First-principles data

With HSE06, we obtain for an extra hydrogen atom in an interstitial position near the (001) Si/SiO₂ boundary (atomistic model 2) (1.3 Å into the Si from interface 1, bonded to 2 Si at charge +1, bonded to 1 Si at charge -1) (remark: one site in one model; this method missed its lab check; includes rebonding) an unrelaxed charge transition level (0 → -1, initial-state geometry) with respect to the valence band top of Si of 1.33 eV, a Franck-Condon relaxation energy in charge state -1 after the vertical transition from 0 of 0.45 eV, an unrelaxed charge transition level (-1 → 0, initial-state geometry) with respect to the valence band top of Si of 0.30 eV, a Franck-Condon relaxation energy in charge state 0 after the vertical transition from -1 of 0.59 eV and a mass-weighted atomic displacement on charge capture or emission, ΔQ (0/-1) of 3.7 amu^½ Å.
With HSE06, we obtain for a Si vacancy near the interface of Si3N4 on Si(001) (3.8 Å into the Si from interface 1, at a site bonded to 4 Si) (remark: one site in one model; the defect moves or rebonds away from this site; includes a wider rearrangement of the stack; the carrier is trapped on other atoms nearby; its rebonding leaves an atom further out short of a bond; not converged with the cell's size; this method missed its lab check; includes rebonding) an unrelaxed charge transition level (0 → -1, initial-state geometry) with respect to the valence band top of Si of 1.07 eV, a Franck-Condon relaxation energy in charge state -1 after the vertical transition from 0 of 0.36 eV, an unrelaxed charge transition level (-1 → 0, initial-state geometry) with respect to the valence band top of Si of 0.48 eV, a Franck-Condon relaxation energy in charge state 0 after the vertical transition from -1 of 0.23 eV and a mass-weighted atomic displacement on charge capture or emission, ΔQ (0/-1) of 3.2 amu^½ Å.
Calculations on an O vacancy near the interface of Al₂O₃/SiO₂ on Si(001) (Si(001)/a-SiO₂, lower interface (#4), 1.4 Å into the SiO₂, bonded to 2 Si) with HSE06 (remark: one site in one model; one charge is only metastable; this method missed its lab check) yield an unrelaxed charge transition level (-1 → 0, initial-state geometry) with respect to the valence band top of Si of 1.02 eV, a Franck-Condon relaxation energy in charge state 0 after the vertical transition from -1 of 0.49 eV and a mass-weighted atomic displacement on charge capture or emission, ΔQ (0/-1) of 4.5 amu^½ Å.